DFT results

LDA run on BeGeAs2 [R3m, #160], (11-20) surface plane, 7.6 Å thick finished: conduction band minimum below the vacuum level = 4.91 eV
SevenNet-0 (machine-learned potential) run on Pt3PdSi4 [Pm, #6], neutral silicon vacancy defect (site 2 of 4), 32-atom supercell, elemental reference states finished: formation energy = 0.54 eV